* indium aluminum arsenide (InAl$_{2}$As$_{3}$) (space group Imm2, #44), Se-on-As substitution (next to 3 Al and 1 In), dopant: Se, 16.7%: DFT (r2SCAN) calculated maximum gap around the Fermi energy 0.979 eV, calculated energy gap between occupied and unoccupied states 0.000 eV
* zinc-blende CdS (space group F-43m): PBE0@PBE calculated minimum direct band gap 2.638 eV; vs measured: band gap = 2.42 eV (sphalerite, 298 K)
* ordered NbAs$_{0.5}$P$_{0.5}$(010) (space group Imm2, #44), 3.4 Å thin film: DFT-PBE CBM depth below vacuum 4.83 eV
* hafnium titanium tin sulfide (Hf$_{2}$TiSnS$_{8}$) (space group P2/m, #10), nanosheet, 2-layer slab: revPBE calculated band-gap energy 0.50 eV
* Ga$_{2}$AlPAs$_{2}$(010) (space group Imm2, #44), 4.0 Å thin film: DFT-PBE mean nearest-neighbour (NN) spacing 2.370 Å, distance between the top and bottom atomic planes of the slab 3.330 Å, shortest interatomic distance 2.298 Å
* Fe$_{2}$TeSO$_{8}$F$_{2}$ (space group C2, #5): DFT-PBEsol (remark: not the ground state) theoretical density 4.017 g cm⁻³, mean nearest-neighbour (NN) spacing 1.741 Å, cell length a 7.629 Å, unit-cell edge length c 7.531 Å, β (conventional cell) 119.8 deg, average bond length from Te to its 4 closest atoms 1.829 Å
* ordered Al$_{0.75}$In$_{0.25}$P (space group P$\bar{4}$3m, #215): hybrid DFT (HSE06) calculated band-gap energy 2.45 eV
* intermetallic VWFe$_{4}$Al$_{2}$ (space group P4/mmm, #123), Zn-on-Fe substitution, substituted fraction x = 1/16: SevenNet-l3i5 (machine-learned potential) substitution energy E$_{sub}$ 0.84 eV
* potassium zirconium oxide (K$_{2}$ZrO$_{3}$) (space group Pnma, #62), Ba-on-K substitution, substituted fraction x = 1/8: DFT-PBEsol substitution energy E$_{sub}$ 0.16 eV
* thortveitite-type In$_{2}$Si$_{2}$O$_{7}$, neutral O-site vacancy (site 1 of 3), simulation box of 33 atoms: DFT-PBE average displacement of first-nearest-neighbor atoms away from the defect site 0.058 Å, maximum host-atom displacement 0.596 Å
* zinc-blende CdTe (space group F-43m): PET-OMAD-S (machine-learned potential) longitudinal wave velocity of the polycrystalline aggregate 3.187 km/s, S-wave velocity of the polycrystalline material 1.533 km/s, θ$_{D}$ from elastic constants 157.9 K; vs measured: longitudinal speed of sound = 3.35 km/s (zincblende), transverse speed of sound = 1.7 km/s (zincblende, 300 K), Debye temperature = 162 K
* InAl2N3 (space group P3m1), neutral Al vacancy (site 4 of 4), 36-atom cell, from the pure elements: PET-OMat-S (machine-learned potential) formation enthalpy 8.38 eV